Computed values

compound, symmetry, system, theory, average distance from Ta to its 6 nearest neighbors [Å]
Ta3Nb3C2N4, Pmm2, 1 + 1 superlattice, DFT-PBEsol, 2.220
TaZrN2, C2/m, -, DFT-r2SCAN, 2.219
TaNbAsP, Pmn21, 2 + 2 superlattice, DFT-PBE, 2.588
NbTaSc2O8, Cmmm, 1:1 superlattice, DFT-PBE, 2.008
NbTaK2O6, Pmm2, 2:2 superlattice, DFT-PBE, 2.027